Computed values

r²SCAN with HSE06 band edges gives a S-on-Zn antisite defect (S_Zn) in zinc beryllium sulfide Zn3BeS4 (I-42m) (4d position, fractional coordinates 0, 0.5, 0.25) a zero phonon line (hole capture at charge -1) of 2.16 eV, a relaxation energy (hole capture at charge -1) of 0.99 eV, a mean phonon energy (hole capture at charge -1) of 23 meV, a lower bound on the Huang Rhys factor (hole capture at charge -1) of 42.3, a classical barrier to nonradiative capture (hole capture at charge -1) of 0.35 eV and an emission peak if radiative (hole capture at charge -1) of 1.17 eV.
r²SCAN with HSE06 band edges gives Co on the Ta site (Co_Ta) in aluminum tantalum oxide AlTaO4 (C2/m) a zero phonon line (hole capture at charge -2) of 2.93 eV, a relaxation energy (hole capture at charge -2) of 0.77 eV, a mean phonon energy (hole capture at charge -2) of 76 meV, a lower bound on the Huang Rhys factor (hole capture at charge -2) of 10.1, a classical barrier to nonradiative capture (hole capture at charge -2) of 1.52 eV and an emission peak if radiative (hole capture at charge -2) of 2.16 eV.